crystal & space group & system & method & remark & result \\
\hline
zinc blende Ga0.75Sc0.25N with La on 4.17% of the cation sites & - & stress-free, one quasi-random Ga34Sc12La2N48 cell & r²SCAN+rVV10 & not checked against measurements & lattice parameter a 4.627 angstrom \\
wurtzite GaN with 33.3% Lu on the cation sublattice & - & fully relaxed, single Ga₃₂Lu₁₆N₄₈ SQS, single domain & r²SCAN & not checked against measurements & stiffness tensor element c11 259 GPa; stiffness tensor element c12 130 GPa; stiffness tensor element c13 118 GPa; stiffness tensor element c33 225 GPa; stiffness tensor element c44 71 GPa \\
GaP & F4̄3m, No. 216 & intrinsic SF on (111), free-hole density of 10×10²⁰ /cm³ & PBEsol on r²SCAN geometries & not checked against measurements & planar fault energy 35.6 mJ/m² \\
amorphous InGaZnO4 & - & O atom (bonded to 2 Ga and 2 Zn; to 2 Ga and 1 Zn without the defect; 3.66 Å from the defect) at an O vacancy (charge +2; the missing O was bonded to 1 Ga and 2 Zn; nearest metals Zn at 1.9 Å, Ga at 2.1 Å, Zn at 2.6 Å, Zn at 2.8 Å and Zn at 3.3 Å) & r²SCAN & such values missed their lab check; a learned potential made the glass & ¹⁷O C_Q 2.52 MHz; asymmetry parameter η of the electric field gradient tensor 0.39 \\
reaction of the F⁻ anion with SiF₃–OSiF₃ (model compound for SiO₂) that cleaves the Si–O linkage in water & - & microsolvated by 3 extra waters, 1 mol/L etchant, associative route & ωB97M-V/SMD//B3LYP-D4 & this method missed its lab check & electronic part (gas phase) of the Gibbs activation barrier at 25 °C 64.4 kJ/mol; continuum solvation contribution to the Gibbs energy of activation at 25 °C -17.1 kJ/mol; ΔZPE‡ at 25 °C -9.2 kJ/mol; thermal enthalpy contribution to ΔG‡ at 25 °C -3.2 kJ/mol; entropy correction (-TΔS) to the Gibbs activation energy at 25 °C 6.2 kJ/mol \\
clean Cu(111) surface & - & reaction [C4H9S]* + Hf(OtBu)4 → OtBu* + [C4H9S]Hf(OtBu)3* (Hf(OtBu)4 = tetrakis(tert-butoxo)hafnium) at a full inhibitor layer of butanethiol (bound by BuSH → C4H9S* + ½ H2; 6.1 per nm²), supercell area of 1.48 nm² & rev-vdW-DF2//r²SCAN+rVV10 & not checked against measurements; a higher saddle may lie on the way; a surface atom is drawn up, over an unknown barrier; an inhibitor lifts off the surface, over an unknown barrier; an unconfirmed saddle & ΔE‡ relative to the separated reactants 2.20 eV; activation energy E_a referenced to the adsorbed state 2.71 eV \\
N on O's site in amorphous In-Zn oxide (In:Zn = 1:1) & - & charge +1, as N bonded to an O, with O bonded to In at 2.17 Å, In at 2.23 Å, In at 2.25 Å, and N bonded to Zn at 1.91 Å, Zn at 1.99 Å, Zn at 2.05 Å & r²SCAN & a learned potential made the glass & O-N bond length 1.571 angstrom; highest local vibrational mode frequency of the defect (harmonic, frozen host) 680 1/cm; Bader charge on that O atom -0.93 e; Bader charge on that N atom -0.89 e \\
(114)[11̄0] STGB in β-Sn & - & - & r²SCAN & not checked against measurements; r2SCAN puts another bulk phase lower; a lower structure may exist; may depend on the cell's size & W_sep referenced to bulk-cut surfaces after relaxation 0.67 J m-2 \\
amorphous InGaZnO_x (In/Ga/Zn molar ratio 1/1/4) & - & O atom (bonded to 1 In and 3 Zn; 2.92 Å from the defect) at an O vacancy (charge 0; the missing O was bonded to 4 Zn; nearest metals Zn at 1.5 Å, Zn at 1.8 Å, Zn at 1.9 Å, Zn at 3.2 Å and Zn at 3.3 Å) & r²SCAN & not checked against measurements; a learned potential made the glass; with the core hole its sign may differ & initial-state O 1s core-level shift (CLS) from the mean O binding energy in the defect-free film -0.42 eV; O 1s BE shift (initial state only, same atom, defective minus pristine) -0.19 eV \\
Y-substituted polar orthorhombic ZrO₂ with Y on 6.25% of cation sites and 1.56% of the O sites vacant to compensate it & - & (111) film, -1% epitaxial strain, one Zr₃₀Y₂O₆₃ SQS supercell & r²SCAN+rVV10 & - & average Bader charge per Y atom 2.24 e; average Bader charge per Zr atom 2.69 e; average Bader charge per O atom -1.35 e \\
aqueous conversion of [Ca(SO4)(H2O)5] (distorted pentagonal bipyramidal, singlet, ligand bound by 2 sulfuryl O) to [Ca(SO4)(H2O)6] (capped trigonal prismatic, singlet, ligand bound by 1 sulfuryl O) & - & balanced by liquid water; ligand, in any protonation state: sulfate & ωB97M-V/SMD//B3LYP-D4 with no outer waters & not checked against measurements & change in standard Gibbs free energy at 25 °C 7.7 kJ/mol \\
cristobalite-like GeSe₂ & I4̄2d, No. 122 & antimony substitutional on selenium (Sb_Se) & DD-RSH-CAM & this method missed its lab check & highest stable charge state 1 e; q_min (lowest stable charge state) -1 e \\
bare monoclinic HfO2(-111) & - & ordered monolayer of the thiol C4H10S (R-SH → RS* + H*, R = butyl, H* on a surface anion), 4.58 molecules per nm², 2 per cell & BEEF-vdW on rev-vdW-DF2 geometries & not checked against measurements; protons moved, so the layer isn't quite the equation's product & monolayer formation energy per molecule from the uncoated substrate and the vapor (negative values favorable) -0.93 eV \\
hydroxylated α-quartz SiO₂(0001) (9.7 geminal silanols/nm²) & - & etch step (*O)2SiF2 + COF2(g) → (*O)SiF3 + *OCOF (COF2 breaking the Si-O back bond), in-plane cell area of 1.44 nm² & HSE06-D3(BJ)//r²SCAN+rVV10 & not checked against measurements; other bonds change too & ΔE_rxn (separated reactants → product, best site found) 0.52 eV \\
subsurface interstitial H under the Al-terminated γ-TiAl(110) surface & - & indices of the four-atom cell, 1.5 H atoms/nm², most stable site up to 2.15 Å deep & rev-vdW-DF2 & this method missed its lab check on pure metals & ΔE_abs for ½ H₂(g) → H(abs) (exothermic negative) -0.05 eV; E − E(H on surface) 0.48 eV \\
an isolated pair of neutral Zn and Hg atoms & - & lowest electronic state found, classical scattering by the repulsive part of the potential, by centre-of-mass energy & scalar-relativistic LDA & not checked against measurements & momentum-transfer cross section at 100 eV 4.75 Å²; momentum-transfer cross section at 300 eV 3.05 Å²; momentum-transfer cross section at 1000 eV 1.71 Å²; momentum-transfer cross section at 3000 eV 0.955 Å² \\